TiNbAlC (P-6m2, No. 187), (11-20) slab, thickness t = 7.6 Å / r2SCAN / surface energy γ 2.7 J/m²
W<sub>4</sub>S<sub>3</sub>O<sub>5</sub> (Cm, No. 8), 2D sheet, 2 monolayers / PBE+D3(BJ) / average distance from each atom to its closest neighbor 2.125 Å / vertical height h between the lowest and highest atoms 9.259 Å / average layer-to-layer distance 5.860 Å